Computed values

At the r²SCAN level, O impurity diffusion in bulk bcc-Nb (remark: this method missed its lab check) shows an energy of substitutional O above the most favourable O configuration there of 2.05 eV and an interstitial oxygen energy relative to the most stable oxygen state there of 0.00 eV.